Computed values

Task: estimate the HSE06 ΔSCF on r2SCAN+rVV10 geometries result for a C atom (in a molecule with no bond to the surface; bonded to 3 H and C; one of 4 alike) of intact adsorbed Zr(NEtMe)4 on α-cristobalite SiO2(101) with 2.4 OSiMe3 and 2.4 OH per nm² (coverage 0.61 per nm²) (remark: not checked against measurements; one of several forms of this termination).
Answer: core-level C 1s binding-energy shift (relative to C bonded to 3 H and C in gaseous Zr(NEtMe)4) -0.61 eV

Q: What does PBEsol ΔSCF on r2SCAN+rVV10 geometries give for a C atom (in C6H17HfN2O; bonded to 2 H, N and C; C-N 1.46 Å, C-C 1.53 Å) of the adsorbed product of the step O-Hf(NEtMe)3* + H2O → O-Hf(NEtMe)2(OH)* + HNEtMe (earlier: Hf(NEtMe)4 binds at O-H and loses NEtMe as HNEtMe) on amorphous InGaZnO4 with a surface OH density of 6.9 nm⁻² (surface concentration Γ = 0.86 nm⁻²) (remark: not checked against measurements; one small patch, and a learned potential made the glass; the surface is metastable, as it has a lower form; the product may have lower forms)?
A: The core-level C 1s binding-energy shift (relative to C bonded to 2 H, N and C in gaseous Hf(NEtMe)4) is -1.07 eV.

Task: estimate the r2SCAN ΔSCF on r2SCAN+rVV10 geometries result for a C atom (bonded to 3 H and N; one of 8 alike) of intact adsorbed Hf(NMe2)4 on amorphous HfO2 with a surface fluorine density of 6.7 nm⁻² (surface concentration Γ = 0.84 nm⁻²) (remark: not checked against measurements; one small patch, and a learned potential made the glass; the surface is metastable, as it has a lower form).
Answer: core-level C 1s binding-energy shift (relative to C bonded to 3 H and N in gaseous Hf(NMe2)4, a mean over 8 such atoms) 0.62 eV, initial-state part of the C 1s shift (relative to C bonded to 3 H and N in gaseous Hf(NMe2)4, a mean over 8 such atoms) 1.44 eV and final-state (screening) part of the C 1s shift (relative to C bonded to 3 H and N in gaseous Hf(NMe2)4, a mean over 8 such atoms) -0.82 eV

Task: estimate the r2SCAN ΔSCF on r2SCAN+rVV10 geometries result for a C atom (bonded to H and 2 C) of intact adsorbed acetylacetone (enol) on clean (111)-oriented Cu2O surface (surface concentration Γ = 0.81 nm⁻²) (remark: not checked against measurements; another termination may be more stable; the surface is metastable, as it has a lower form; includes a rearrangement of the slab; less sure, as electrons probably drifted into a level that the hole pulls down).
Answer: core-level C 1s binding-energy shift (relative to C bonded to H and 2 C in gaseous Hacac) 0.02 eV and final-state (screening) part of the C 1s shift (relative to C bonded to H and 2 C in gaseous Hacac) -1.42 eV

Q: What does PBEsol ΔSCF on HSE06 geometries give for a C atom (bonded to 1 H at 1.08 Å and 3 C at 1.64 to 1.65 Å; 0.9 Å from the defect's centre; 0.9 Å into the 4H-SiC from the interface at the Si face (0001) of 4H-SiC) at a regular C-C bond with added F (charge -1; 0.2 Å into the 4H-SiC from the interface at the Si face (0001) of 4H-SiC) in a stack of 4H-SiC/SiO2 heterostructure formed on the polar faces (model no. 4) (remark: atoms' shifts narrowly missed their lab check; one small model of the interface; the passivant doesn't stay bonded at the defect)?
A: The core-level C 1s binding-energy shift (relative to the same atom without the defect) is -0.57 eV, the initial-state part of the C 1s shift (relative to the same atom without the defect) is -0.56 eV and the final-state (screening) part of the C 1s shift (relative to the same atom without the defect) is -0.01 eV.

Task: estimate the RPBE ΔSCF on r2SCAN+rVV10 geometries result for a C atom (in CH3Cl2Si; bonded to 3 H and Si) of reacted SiMeCl3 (split into CH3Cl2Si (on Ti) and Cl (on Ti)) on clean (100)-oriented TiN surface (surface concentration Γ = 0.86 nm⁻²) (remark: not checked against measurements; other products may be lower; the hole is probably overscreened in this small cell; a charge-transfer final state, so the main line may lie higher).
Answer: core-level C 1s binding-energy shift (relative to C bonded to 3 H and Si in gaseous SiMeCl3, after adding the adsorbate-free surface's work function) -3.61 eV

Task: estimate the PBEsol ΔSCF on r2SCAN+rVV10 geometries result for a C atom (bonded to O and Co, and to O of the surface) of intact adsorbed dicobalt hexacarbonyl tert-butylacetylene on ZrO2(-111) (monoclinic, clean surface) (surface concentration Γ = 0.75 nm⁻²) (remark: not checked against measurements; at best metastable, as a reacted form is lower; less sure, as electrons probably drifted into a level that the hole pulls down).
Answer: core-level C 1s binding-energy shift (relative to C bonded to O and Co in gaseous CCTBA, a mean over 6 such atoms) -1.20 eV

Task: estimate the r2SCAN ΔSCF on r2SCAN+rVV10 geometries result for a C atom (bonded to 3 H and C; one of 3 alike) of intact adsorbed tBuNH2 on bare NiSi(010), in the setting Pnma, whose b is the shortest axis (coverage 0.89 per nm²) (remark: not checked against measurements; the thin slab distorts; the surface is metastable, as it has a lower form).
Answer: core-level C 1s binding-energy shift (relative to C bonded to 3 H and C in gaseous tBuNH2, after adding the adsorbate-free surface's work function) -0.51 eV, initial-state part of the C 1s shift (relative to C bonded to 3 H and C in gaseous tBuNH2, after adding the adsorbate-free surface's work function) 1.69 eV and final-state (screening) part of the C 1s shift (relative to C bonded to 3 H and C in gaseous tBuNH2, after adding the adsorbate-free surface's work function) -2.20 eV

Task: estimate the r2SCAN ΔSCF on r2SCAN+rVV10 geometries result for a C atom (bonded to 3 H and O) of intact adsorbed MeOH on a-Si3N4 whose surface holds 4.3 F and 4.3 NH per nm² (surface concentration Γ = 0.86 nm⁻²) (remark: not checked against measurements; one small patch, and a learned potential made the glass; the surface is metastable, as it has a lower form).
Answer: core-level C 1s binding-energy shift (relative to C bonded to 3 H and O in gaseous MeOH) -0.32 eV, initial-state part of the C 1s shift (relative to C bonded to 3 H and O in gaseous MeOH) 1.09 eV and final-state (screening) part of the C 1s shift (relative to C bonded to 3 H and O in gaseous MeOH) -1.41 eV

Task: estimate the r2SCAN ΔSCF on r2SCAN+rVV10 geometries result for a C atom (bonded to 2 H, N and C) of intact adsorbed BuNH2 on bare W(110) slab (surface concentration Γ = 0.88 nm⁻²) (remark: not checked against measurements).
Answer: core-level C 1s binding-energy shift (relative to C bonded to 2 H, N and C in gaseous BuNH2, after adding the adsorbate-free surface's work function) -0.37 eV, initial-state part of the C 1s shift (relative to C bonded to 2 H, N and C in gaseous BuNH2, after adding the adsorbate-free surface's work function) 2.01 eV and final-state (screening) part of the C 1s shift (relative to C bonded to 2 H, N and C in gaseous BuNH2, after adding the adsorbate-free surface's work function) -2.38 eV

Task: estimate the r2SCAN ΔSCF result for a vanadium substitutional on silicon paired with the hydrogen interstitial in 4H-silicon carbide [P6_3mc] (4H polytype, charge +2, on the Si site with 4 C at 1.88 to 1.89 Å, atom: C with 1 H at 1.09 Å and 3 Si at 1.87 Å, 1.1 Å from the defect) (remark: such values missed their lab check; it made C-H's shift too negative).
Answer: core-level C 1s binding-energy shift (relative to the same site in the perfect crystal) 0.98 eV and core-level C 1s binding-energy shift (relative to the mean over C's sites in the perfect crystal) 1.01 eV

Q: What does RPBE ΔSCF on r2SCAN+rVV10 geometries give for a C atom (in C7H9; bonded to 2 H and 2 C) of the adsorbed product of the step Ru(EtCp)2 → Ru(EtCp)* + EtCp* on Ir(111) with one fcc-bound O atom per four top-layer Ir atoms (2×2 periodicity) (surface concentration Γ = 0.98 nm⁻²) (remark: not checked against measurements; the product may have lower forms)?
A: The core-level C 1s binding-energy shift (relative to C bonded to 2 H and 2 C in gaseous Ru(EtCp)2, after adding the adsorbate-free surface's work function) is -0.24 eV.

Q: What does r2SCAN ΔSCF on r2SCAN+rVV10 geometries give for a C atom (bonded to H and 2 O, and to O of the surface) of intact adsorbed HCOOH on bare β-Ga2O3 (010) surface (surface concentration Γ = 0.73 nm⁻²) (remark: not checked against measurements; the surface is metastable, as it has a lower form; at best metastable, as a reacted form is lower; a bond of the surface opens)?
A: The core-level C 1s binding-energy shift (relative to C bonded to H and 2 O in gaseous HCOOH) is -0.95 eV, the initial-state part of the C 1s shift (relative to C bonded to H and 2 O in gaseous HCOOH) is 1.25 eV and the final-state (screening) part of the C 1s shift (relative to C bonded to H and 2 O in gaseous HCOOH) is -2.20 eV.

Q: What does PBEsol ΔSCF on r2SCAN+rVV10 geometries give for a C atom (bonded to 3 F and C; one of 2 alike) of intact adsorbed hexafluoroacetylacetone (enol) on amorphous Al2O3 with a surface OH density of 7.2 nm⁻² (surface concentration Γ = 0.90 nm⁻²) (remark: not checked against measurements; one small patch, and a learned potential made the glass; the surface is metastable, as it has a lower form; less sure, as electrons probably drifted into a level that the hole pulls down)?
A: The core-level C 1s binding-energy shift (relative to C bonded to 3 F and C in gaseous Hhfac, a mean over 2 such atoms) is -1.06 eV.

Q: What does HSE06 ΔSCF on r2SCAN+rVV10 geometries give for a C atom (in C4H8O; bonded to 3 H and C) of reacted butanal (turned into C4H9O2 (with OH from the slab, on Ti)) on surface-hydroxylated anatase TiO2(001) (4.7 OH_t/nm²) (surface concentration Γ = 0.78 nm⁻²) (remark: not checked against measurements; the real surface's full reconstruction is left out; other products may be lower)?
A: The core-level C 1s binding-energy shift (relative to C bonded to 3 H and C in gaseous butanal) is -0.79 eV.

Q: What does r2SCAN ΔSCF on r2SCAN+rVV10 geometries give for a C atom (bonded to H, 2 C and Pt) of intact adsorbed Pt(MeCp)Me3 on bare Co(0001) (coverage 1.19 per nm²) (remark: not checked against measurements; at best metastable, as a reacted form is lower)?
A: The core-level C 1s binding-energy shift (relative to C bonded to H, 2 C and Pt in gaseous Pt(MeCp)Me3, 1.43, 1.43 and 2.33 Å from its heavy neighbours, after adding the adsorbate-free surface's work function) is -0.11 eV, the initial-state part of the C 1s shift (relative to C bonded to H, 2 C and Pt in gaseous Pt(MeCp)Me3, 1.43, 1.43 and 2.33 Å from its heavy neighbours, after adding the adsorbate-free surface's work function) is 1.85 eV and the final-state (screening) part of the C 1s shift (relative to C bonded to H, 2 C and Pt in gaseous Pt(MeCp)Me3, 1.43, 1.43 and 2.33 Å from its heavy neighbours, after adding the adsorbate-free surface's work function) is -1.96 eV.

Q: What does r2SCAN ΔSCF on r2SCAN+rVV10 geometries give for a C atom (bonded to 3 H and Pt; C-Pt 2.05 Å; one of 2 alike) of adsorbed Pt(MeCp)Me3 (with a ligand detached from its metal) on clean (10-10)-oriented AlN surface (surface concentration Γ = 1.08 nm⁻²) (remark: not checked against measurements; partly dissociated, with a bond stretched by over 18%)?
A: The core-level C 1s binding-energy shift (relative to C bonded to 3 H and Pt in gaseous Pt(MeCp)Me3) is -0.24 eV, the initial-state part of the C 1s shift (relative to C bonded to 3 H and Pt in gaseous Pt(MeCp)Me3) is 0.94 eV and the final-state (screening) part of the C 1s shift (relative to C bonded to 3 H and Pt in gaseous Pt(MeCp)Me3) is -1.18 eV.

Q: What does HSE06 ΔSCF on r2SCAN+rVV10 geometries give for a C atom (in a molecule with no bond to the surface; bonded to 3 H and C) of intact adsorbed SiMe3(OEt) on Si(100)-(2×1), with one OH and one H on each dimer, and every OH on the same side of the row (coverage 0.85 per nm²) (remark: not checked against measurements; the surface is metastable, as it has a lower form)?
A: The core-level C 1s binding-energy shift (relative to C bonded to 3 H and C in gaseous SiMe3(OEt)) is -0.25 eV.

Q: What does RPBE ΔSCF on r2SCAN+rVV10 geometries give for a C atom (bonded to 2 H, N and C; one of 2 alike) of intact adsorbed SiH3(NEt2) on (2×2)-O_hcp/Ru(0001) at θ_O = 0.25 (surface concentration Γ = 0.99 nm⁻²) (remark: not checked against measurements; at best metastable, as a reacted form is lower; the hole is probably overscreened in this small cell)?
A: The core-level C 1s binding-energy shift (relative to C bonded to 2 H, N and C in gaseous SiH3(NEt2), after adding the adsorbate-free surface's work function) is -0.58 eV.

Task: estimate the r2SCAN ΔSCF on r2SCAN+rVV10 geometries result for a C atom (in C11H24N3Zr; bonded to H, 2 C and Zr; one of 5 alike) of reacted ZrCp(NMe2)3 (turned into C11H24N3Zr (with H from the slab, on O)) on OH/H-terminated Si0.5Ge0.5(100) (OH on Si and H on Ge of each dimer, alternating sides along the row) (surface concentration Γ = 0.82 nm⁻²) (remark: not checked against measurements; one random arrangement of the alloy; other products may be lower).
Answer: core-level C 1s binding-energy shift (relative to C bonded to H, 2 C and Zr in gaseous ZrCp(NMe2)3) -0.53 eV, initial-state part of the C 1s shift (relative to C bonded to H, 2 C and Zr in gaseous ZrCp(NMe2)3) 0.55 eV and final-state (screening) part of the C 1s shift (relative to C bonded to H, 2 C and Zr in gaseous ZrCp(NMe2)3) -1.08 eV

Task: estimate the r2SCAN ΔSCF on r2SCAN+rVV10 geometries result for a C atom (bonded to 3 H and N; one of 6 alike) of intact adsorbed Al(NMe2)3 on bare Mo(110) (coverage 0.89 per nm²) (remark: not checked against measurements).
Answer: core-level C 1s binding-energy shift (relative to C bonded to 3 H and N in gaseous Al(NMe2)3, after adding the adsorbate-free surface's work function) -0.73 eV, initial-state part of the C 1s shift (relative to C bonded to 3 H and N in gaseous Al(NMe2)3, after adding the adsorbate-free surface's work function) 1.61 eV and final-state (screening) part of the C 1s shift (relative to C bonded to 3 H and N in gaseous Al(NMe2)3, after adding the adsorbate-free surface's work function) -2.34 eV

Q: What does RPBE ΔSCF on r2SCAN+rVV10 geometries give for a C atom (bonded to 3 H and N; C-N 1.47 Å; one of 4 alike) of intact adsorbed Sn(NMe2)4 on clean C54-TiSi2(001) (surface concentration Γ = 0.64 nm⁻²) (remark: not checked against measurements; the thin slab distorts; the surface is metastable, as it has a lower form; partly dissociated, with a bond stretched by over 18%; at best metastable, as a reacted form is lower)?
A: The core-level C 1s binding-energy shift (relative to C bonded to 3 H and N in gaseous Sn(NMe2)4, after adding the adsorbate-free surface's work function) is -1.83 eV.

Q: What does r2SCAN ΔSCF on r2SCAN+rVV10 geometries give for a C atom (in C2H3O2; bonded to 2 O and C) of the adsorbed product of the step OH* + AcOH → OAc* + H2O on hydroxyl-terminated wurtzite ZnO(0001) with bridging OH at a surface density of 5.6 nm⁻² (surface concentration Γ = 0.92 nm⁻²) (remark: not checked against measurements; the slab has an unscreened polarization field; the product may have lower forms; less sure, as electrons probably drifted into a level that the hole pulls down)?
A: The core-level C 1s binding-energy shift (relative to C bonded to 2 O and C in gaseous AcOH) is -3.46 eV and the final-state (screening) part of the C 1s shift (relative to C bonded to 2 O and C in gaseous AcOH) is -1.99 eV.

Task: estimate the r2SCAN ΔSCF on r2SCAN+rVV10 geometries result for a C atom (in C9H9O3Ru; bonded to O and Ru, and to Pt of the surface; C-O 1.17 Å, C-Ru 2.18 Å, C-surface Pt 2.02 Å) of the adsorbed product of the step Ru(dmbd)(CO)3 → C9H9O3Ru* + H* (Ru(dmbd)(CO)3 dissociates at a C-H bond of one of the diene's methyls; dmbd = 2,3-dimethylbutadiene) on Pt(111), with a quarter layer of O in fcc hollows (2×2) (coverage 0.94 per nm²) (remark: not checked against measurements; the program warned about the relaxation's electronic state; the product may have lower forms).
Answer: core-level C 1s binding-energy shift (relative to C bonded to O and Ru in gaseous Ru(dmbd)(CO)3, after adding the adsorbate-free surface's work function) -1.63 eV, initial-state part of the C 1s shift (relative to C bonded to O and Ru in gaseous Ru(dmbd)(CO)3, after adding the adsorbate-free surface's work function) 1.06 eV and final-state (screening) part of the C 1s shift (relative to C bonded to O and Ru in gaseous Ru(dmbd)(CO)3, after adding the adsorbate-free surface's work function) -2.69 eV

Q: What does PBEsol ΔSCF on r2SCAN+rVV10 geometries give for a C atom (in C9H17N2Zr; bonded to H, 2 C and Zr; one of 5 alike) of the adsorbed product of the step O-H* + ZrCp(NMe2)3 → O-Zr(C5H5)(NMe2)2* + HNMe2 on Ge(100)-(2×1), with one OH and one H on each dimer, and every OH on the same side of the row (coverage 0.78 per nm²) (remark: not checked against measurements; the product may have lower forms)?
A: The core-level C 1s binding-energy shift (relative to C bonded to H, 2 C and Zr in gaseous ZrCp(NMe2)3) is -0.50 eV.

Task: estimate the r2SCAN ΔSCF on r2SCAN+rVV10 geometries result for a C atom (bonded to 3 H and Si) of intact adsorbed SiMe(OMe)3 on bare Cu(111) slab (surface concentration Γ = 1.14 nm⁻²) (remark: not checked against measurements; the hole is probably overscreened in this small cell).
Answer: core-level C 1s binding-energy shift (relative to C bonded to 3 H and Si in gaseous SiMe(OMe)3, after adding the adsorbate-free surface's work function) 0.03 eV and final-state (screening) part of the C 1s shift (relative to C bonded to 3 H and Si in gaseous SiMe(OMe)3, after adding the adsorbate-free surface's work function) -1.53 eV

Q: What does r2SCAN ΔSCF on r2SCAN+rVV10 geometries give for a C atom (bonded to O and Co, and to Ru of the surface; one of 2 alike) of intact adsorbed dicobalt hexacarbonyl tert-butylacetylene on clean (110)-oriented RuAl surface (surface concentration Γ = 1.00 nm⁻²) (remark: not checked against measurements; partly dissociated, with a bond stretched by over 18%; at best metastable, as a reacted form is lower)?
A: The core-level C 1s binding-energy shift (relative to C bonded to O and Co in gaseous CCTBA, a mean over 6 such atoms, after adding the adsorbate-free surface's work function) is -3.27 eV, the initial-state part of the C 1s shift (relative to C bonded to O and Co in gaseous CCTBA, a mean over 6 such atoms, after adding the adsorbate-free surface's work function) is -0.35 eV and the final-state (screening) part of the C 1s shift (relative to C bonded to O and Co in gaseous CCTBA, a mean over 6 such atoms, after adding the adsorbate-free surface's work function) is -2.92 eV.

Q: What does RPBE ΔSCF on r2SCAN+rVV10 geometries give for a C atom (bonded to 3 H and C; one of 6 alike) of intact adsorbed SiH2(NHtBu)2 on CoSi2(111) without adsorbates, its outer trilayer consisting of one Co plane between two Si planes (surface concentration Γ = 0.91 nm⁻²) (remark: not checked against measurements; at best metastable, as a reacted form is lower)?
A: The core-level C 1s binding-energy shift (relative to C bonded to 3 H and C in gaseous SiH2(NHtBu)2, after adding the adsorbate-free surface's work function) is -0.56 eV.

Task: estimate the PBEsol ΔSCF on r2SCAN+rVV10 geometries result for a C atom (in CH3; bonded to 3 H, and to 3 Rh of the surface; one of 2 alike) of the adsorbed product of the step AlMe2* → AlMe* + Me* (earlier: AlMe3 monomer dissociates at its bond to Me) on bare Rh(111) slab (surface concentration Γ = 1.01 nm⁻²) (remark: not checked against measurements; the product may have lower forms).
Answer: core-level C 1s binding-energy shift (relative to C bonded to 3 H and Al in gaseous AlMe3, after adding the adsorbate-free surface's work function) -0.09 eV